- Cu(111) with adsorbed CHC(CF2)O: rev-vdW-DF2 shortest bond from adsorbate C to surface Cu 2.00 Å, shortest bond from adsorbate O to surface Cu 2.02 Å, C-H bond length within the adsorbate 1.10 Å, longest C-C bond length within the adsorbate 1.43 Å, C-O bond length within the adsorbate 1.35 Å, C-F bond length within the adsorbate 1.32 Å